r²SCAN+U predicts that NiIrO4 (Cmmm) has a resistivity × MFP, worst axis of 98.5 ×10⁻¹⁶ Ω m².
r2SCAN predicts that rhombohedral boron subnitride B13N2 has a resistivity × MFP, worst axis of 184 ×10⁻¹⁶ Ω m².
r2SCAN gives Ti6CuAl5 (Cmmm) a resistivity × MFP, worst axis of 39.8 ×10⁻¹⁶ Ω m².
r2SCAN gives Sc2ZrRh3 (P4/mmm) a resistivity × MFP, worst axis of 11.8 ×10⁻¹⁶ Ω m².
r2SCAN predicts that Y2NiSi (P21/m) has a resistivity × MFP, worst axis of 125 ×10⁻¹⁶ Ω m².
r²SCAN+rVV10 gives Sr2N (P-3m1) a resistivity × MFP, worst axis of 251 ×10⁻¹⁶ Ω m².
r2SCAN predicts that Sc3Zr (Imm2) has a resistivity × MFP, worst axis of 25.9 ×10⁻¹⁶ Ω m² and a spin polarization P of the electric current of 14 %.
r2SCAN gives Cu6FeTiSe8 (P-42m) a resistivity × MFP, worst axis of 78.8 ×10⁻¹⁶ Ω m² and a spin polarization P of the electric current of 55 %.
r2SCAN gives AgAl3 (Pmmn) a resistivity × MFP, worst axis of 13.9 ×10⁻¹⁶ Ω m².
r2SCAN gives Pt2VAl (P4/mmm) a resistivity × MFP, worst axis of 27.7 ×10⁻¹⁶ Ω m².
r2SCAN predicts that La2Ni4AgGe3 (P-4m2) has a resistivity × MFP, worst axis of 22.7 ×10⁻¹⁶ Ω m².
r2SCAN gives Mg2PdZn (Cmcm) a resistivity × MFP, worst axis of 13.3 ×10⁻¹⁶ Ω m².
r2SCAN gives Pd6PtZn (P4/mmm) a resistivity × MFP, worst axis of 8.16 ×10⁻¹⁶ Ω m² and a spin polarization P of the electric current of 7 %.
r2SCAN gives Co5Al (Cmmm) a resistivity × MFP, worst axis of 12.1 ×10⁻¹⁶ Ω m² and a spin polarization P of the electric current of 56 %.
r2SCAN gives CaIr2GaP (P4/nmm) a resistivity × MFP, worst axis of 18.3 ×10⁻¹⁶ Ω m².
r2SCAN gives Li4Cd2Sn (R-3m) a resistivity × MFP, worst axis of 31.1 ×10⁻¹⁶ Ω m².
r2SCAN gives Ti2NbIn (P4/mmm) a resistivity × MFP, worst axis of 19.5 ×10⁻¹⁶ Ω m².
r2SCAN gives Ni2Pd4Cu3 (C2/m) a resistivity × MFP, worst axis of 15.4 ×10⁻¹⁶ Ω m² and a spin polarization P of the electric current of 36 %.
r2SCAN predicts that Pd4Pt2Ga (P1) has a resistivity × MFP, worst axis of 14.3 ×10⁻¹⁶ Ω m².
r2SCAN predicts that Sc6Pd5Ag (Immm) has a resistivity × MFP, worst axis of 10.3 ×10⁻¹⁶ Ω m².
r2SCAN predicts that MnZr2N3 (Immm) has a resistivity × MFP, worst axis of 65.7 ×10⁻¹⁶ Ω m².
r2SCAN predicts that La2Sc4Ge3O2 (I4/mmm) has a resistivity × MFP, worst axis of 83.5 ×10⁻¹⁶ Ω m² and a spin polarization P of the electric current of 41 %.
r2SCAN gives Ba8Ag2AuN (P2/m) a resistivity × MFP, worst axis of 57.4 ×10⁻¹⁶ Ω m² and a spin polarization P of the electric current of -3 %.
r2SCAN predicts that Ra2CaPaO6 (C2/m) has a resistivity × MFP, worst axis of 52.1 ×10⁻¹⁶ Ω m² and a spin polarization P of the electric current of -100 %.